As measured, Cr2As (Cu2Sb type, P4/nmm) has an ordered moment of 0.4 μB (for Cr, M(I) site). GGA-PBEsol gives Cr2As (space group Fm-3m, cubic) (remark: not the ground state) a density of states within about 0.4 eV of the Fermi energy of 1.316 states/eV per atom, an electron spin polarization in an energy window around E_F of 47.45 %, a highest zone-center phonon frequency of the computed cell of 319.6 1/cm and a highest spin moment of any atom of 1.876 Bohr magnetons.
optB88-vdW predicts that Ti6PdSn (space group P3, trigonal) has a density of states within about 0.4 eV of the Fermi energy of 1.202 states/eV per atom.
r²SCAN gives Au8Bi2Sb (space group C2/m, monoclinic) a density of states within about 0.4 eV of the Fermi energy of 0.367 states/eV per atom.
r²SCAN predicts that Ba3Ag3AlCd2Ge6 (space group F222, orthorhombic) has a density of states within about 0.4 eV of the Fermi energy of 0.252 states/eV per atom.
GGA-PBEsol predicts that ScMn2B6 (space group Immm, orthorhombic) (ferromagnetic (010) planes stacked antiferromagnetically) has a density of states within about 0.4 eV of the Fermi energy of 0.401 states/eV per atom, a highest spin moment of any atom of 0.735 Bohr magnetons and an energy difference ΔE with respect to the ferromagnetically initialised state of -5.49 meV per Mn atom.
rVV10 gives Hf5PbSe8 (space group C2/m) (+2% biaxial strain in the (100) plane) a density of states within about 0.4 eV of the Fermi energy of 0.535 states/eV per atom, a strain energy of 6.781 meV per atom and an average in-plane stress (tensile positive) of 2.105 GPa.
vdW-DF-C09 gives ZrNb3Se8 (space group R-3m, rhombohedral) (biaxially strained by +1.2% in the (0001) plane) a density of states within about 0.4 eV of the Fermi energy of 0.569 states/eV per atom.
r²SCAN predicts that IrMn (space group P4/mmm, tetragonal) has a density of states within about 0.4 eV of the Fermi energy of 1.107 states/eV per atom and a highest spin moment of any atom of 3.450 Bohr magnetons.
HSEsol gives Nb2W2CN2 (space group C2, monoclinic) (C2 site ordering) a density of states within about 0.4 eV of the Fermi energy of 0.259 states/eV per atom.
GGA-PBEsol gives HfNb3Co8Cu4 (space group Pm-3m) a density of states within about 0.4 eV of the Fermi energy of 0.792 states/eV per atom.
GGA-PBEsol gives ordered Ba1.5Ca0.5IrO4 (space group P-3m1, trigonal) a density of states within about 0.4 eV of the Fermi energy of 0.401 states/eV per atom, an electron spin polarization in an energy window around E_F of -0.57 % and a highest spin moment of any atom of 0.055 Bohr magnetons.
GGA-PBEsol predicts that Zr2VCo2Cu (space group C2/m) has a density of states within about 0.4 eV of the Fermi energy of 1.090 states/eV per atom.
r2SCAN+D3(BJ)-ATM gives Pd5Cu3 (space group C2/m) a density of states within about 0.4 eV of the Fermi energy of 1.126 states/eV per atom and an energy relative to the P4/mmm phase of 76.99 meV per atom.
PBEsol+SOC gives LaCuNb2O7Cl (space group P4/mmm, tetragonal) a density of states within about 0.4 eV of the Fermi energy of 0.173 states/eV per atom, a highest spin moment of any atom of 0.321 Bohr magnetons and a largest absolute orbital contribution to an atom's magnetic moment of 0.012 Bohr magnetons.
r2SCAN+SOC predicts that Pd9AgBi2 (space group P4/mmm, tetragonal) (under 4 GPa) has a density of states within about 0.4 eV of the Fermi energy of 0.598 states/eV per atom.
BEEF-vdW predicts that ordered Hf0.5Zr0.5TiPd (space group I4/mmm, tetragonal) (ordered, space group I4/mmm, 100% unlike pairs) has a density of states within about 0.4 eV of the Fermi energy of 0.789 states/eV per atom.